Simulation summary

Task: estimate the DFT (LDA) result for LaTlS2 (space group R3m) (remark: doubtful: it includes the strain energy of another functional's geometry).
Answer: E_f -1.5 eV/atom

Task: estimate the DFT-r2SCAN result for monoclinic Na3AlGa2O6 (space group C2/m).
Answer: E_f -2.3 eV/atom

Q: What does r2SCAN+rVV10 give for monoclinic CuGe2As3 (space group Cc) (remark: doubtful: it includes the strain energy of another functional's geometry)?
A: The E_f is -0.1 eV/atom.

Q: What does r2SCAN+D3(BJ) give for hexagonal LaInO3 (space group P63/mmc)?
A: The E_f is -2.8 eV/atom.

Q: What does DFT-HSE06 give for Ca2CdIn (space group P4/mmm) (remark: doubtful: it includes the strain energy of another functional's geometry)?
A: The E_f is -0.4 eV/atom.

Q: What does SevenNet-l3i5 (machine-learned potential) give for tetragonal CaRhSn5 (space group P4/mmm)?
A: The E_f is -0.4 eV/atom.

Task: estimate the mBEEF result for tetragonal CaCuMnGe2 (space group I-4m2) (remark: doubtful: it includes the strain energy of another functional's geometry).
Answer: E_f -0.4 eV/atom

Task: estimate the DFT-HSE06 result for CaMgZnAl (space group F-43m).
Answer: E_f -0.1 eV/atom